Calculated properties

1. a free-standing (011) film of 8 cation layers cut from polar orthorhombic (Pca21) ZrO2, polar axis c, with 2 × (OH⁻ added on the positive face and H⁺ added on the negative face) per 38 Å² cell: PBEsol on r2SCAN+rVV10 geometries (remark: not checked against measurements) energy of the parent bulk crystal relative to the bulk monoclinic (P21/c) phase 52.3 meV per cation
2. unsupported 7-cation-layer (001) slab cleaved from ferroelectric o-HfO₂ (Pca21), bulk polarization along c, pristine surfaces, named by the polarization of the unrelaxed slab: LDA on r2SCAN+rVV10 geometries (remark: not checked against measurements) energy of the parent bulk crystal relative to the bulk monoclinic (P21/c) phase 48.6 meV per cation